Calculated properties

| crystal | space group | case | method | remark | result |
|---|---|---|---|---|---|
| TaN (tantalum nitride) | P-6m2, #187 | aluminum diffusion via vacancies, Ta sublattice, paired with V_Ta, rich limits at the elemental references or the onset of spontaneous vacancy formation, other compounds not considered | RPBE on r2SCAN geometries | the same calculation in r2SCAN missed its lab check; a structure wasn't relaxed in its final electronic state; diffusion in real samples may be far faster | diffusion activation energy at the equilibrium vacancy concentration under Ta-rich conditions 5.68 eV; diffusion activation energy at the equilibrium vacancy concentration under N-rich conditions 3.79 eV |
| bare anatase TiO2(101) | - | etch step HCl(g) → Cl (on 1 Ti) + H (on 1 O) (HCl splitting its H-Cl bond, starting over Ti and O), periodic surface cell, 1.16 nm² in area | ωB97M-V//r2SCAN+rVV10 | not checked against measurements | intrinsic barrier from the adsorbed state 0.12 eV; ΔETS (relative to the separated reactants) -0.41 eV; activation energy of the reverse reaction 0.62 eV |
| a-SiO2 (4.1 OH/nm²) | - | reaction [C2H3O2]* + Ru(dmbd)(CO)3 → [C2H3O2]Ru(dmbd)(CO)2* + CO (Ru(dmbd)(CO)3 = tricarbonyl(2,3-dimethylbutadiene)ruthenium) at a full inhibitor layer of acetic acid (bound by AcOH + OH* → C2H3O2* + H2O; 3.4 per nm²), 1.45 nm² of surface per supercell | ωB97M-V//r2SCAN+rVV10 | not checked against measurements; one patch of a glass that a learned potential made; the slab has a lower form | E(adsorbed products) − E(separated reactants) 0.29 eV; reaction energy from the separated reactants to the separated products 0.48 eV |
| Ti (titanium) | P63/mmc, #194 | interstitial S atom at a prismatic edge dislocation with b = 1/3⟨11-20⟩, slip vector 1/3⟨11-20⟩, slip plane (1-100), dislocation line parallel to [0001], linear defect density 1 per 9.2 Å | RPBE on PBEsol geometries | the same calculation in r2SCAN missed its lab check in other metals | segregation energy to the dislocation, sign chosen so that positive means attraction 0.65 eV |
| wurtzite-type AlN with zinc substituted on 4.17% and hafnium on 4.17% of the cation sites | - | no applied stress, one SQS realization with cell contents Al44Zn2Hf2N48 | GGA-PBEsol | the same calculation in r2SCAN+rVV10 missed its lab check | ion-clamped dielectric constant perpendicular to c 4.76; optical dielectric constant along the c-axis 5.03 |
| Si vacancy defect near the (001) Si/Si3N4 interface | - | Si region, 3.8 Å from interface no. 2, 4 Si in the site's first coordination shell, εF at the Si valence band top, atoms exchanged with elemental Si | HISS | one site in one model; includes a wider rearrangement of the stack; not checked against measurements | formation energy of the 0 charge state 3.56 eV; formation energy of the -1 charge state 4.49 eV; formation energy of the -2 charge state 6.10 eV |
| electron-impact ion-pair formation from gas-phase AlBr3(CO) producing AlBr3⁻ and CO⁺ | - | - | r2SCAN-D4//ωB97X-D3(BJ) | not checked against measurements | minimum energy thermochemically required for the reaction at 0 K 12.74 eV |
| one In atom on free-standing graphene with a six-atom hole (one ring) whose 6 rim atoms each carry one H | - | at the transition state for passing through | r2SCAN+rVV10 | - | magnitude of z relative to the sheet midplane 0.08 Å; QB(In) 0.53 e; In magnetic moment (Hirshfeld) 0.32 μ_B; M_tot 1 μ_B; shortest indium–hydrogen distance 2.14 Å; shortest indium–carbon distance 2.51 Å |
| ring-C5 adsorbed on Mo(321) | - | ring-C5: a ring of bare carbon atoms | rev-vdW-DF2 | - | total net Bader charge summed over the adsorbate atoms -2.51 e; work function change upon adsorption at one adsorbate per 1.11 nm² 0.21 eV; upper end of the adsorbate's harmonic vibrational spectrum 953 cm⁻¹ |
| Al7BN8 | Cm | Ti on Al's site, an ordered alloy, on the 4b site with 4 N neighbours at a mean 1.90 Å | r²SCAN | may be far off, from a poor partition | Bader charge on Ti for defect charge state q = +1 2.04 e; Bader charge on Ti for defect charge state q = 0 1.77 e; Bader charge on Ti for defect charge state q = -2 1.12 e |
| electron-impact dissociative attachment of SbOF gas forming SbO and F⁻ | - | - | CCSD(T)//ωB97X-D3(BJ) | not checked against measurements | minimum energy thermochemically required for the reaction at 0 K 1.36 eV |
| bare Cu(111) | - | As atom (bonded to 3 Cu of the surface) of reacted AsCl3 (split into As (on Cu) and 3 × Cl (on Cu)), coverage 1.14 per nm² | r2SCAN+rVV10 | other products may be lower | closest As–Cu contact distance to the surface 2.30 Å; length of the longest bond from arsenic to surface copper 2.35 Å; z − z(top heavy atom of the adsorbate-free surface) 1.7 Å |
| ferroelectric LiNbO3 | R3c | Al on Nb's site | HSE06 | this charge state isn't settled | nearest-neighbour distance dNN of Al (neighbour: O), charge -2 1.88 Å; magnitude of the Al displacement from its lattice site for defect charge -2 0.05 Å |
| AlN (wurtzite) | - | (0001) film with εxx = εyy = -1% in the film plane, single domain | GGA-PBEsol | not checked against measurements | clamped-film piezoelectric coefficient d33,f along the film normal 3.67 pm/V |
| Al(C2H5)Cl on Al/Sc-terminated Al3Sc(111) | - | - | rev-vdW-DF2 | - | minimum Al-Al bond length between adsorbate and surface 2.67 Å; shortest Al–Sc bond length between adsorbate and surface 3.00 Å; shortest Cl–Sc bond length between adsorbate and surface 2.60 Å; internal Al-C bond length of the adsorbate 1.98 Å; internal C-H bond length of the adsorbate 1.10 Å; d(C–C) in the adsorbate 1.53 Å |
| α-alumina | - | (Si_{Al} + V_{O}) complex, charge 0, spin 1/2, about C1 symmetry, nucleus: Si with 3 O at 1.78 to 1.93 Å, part of the defect and with the most spin | PBEsol on HSE06 geometries | this charge is never the stable one | spin-up minus spin-down electron count in the atom's Voronoi cell 0.257 electrons |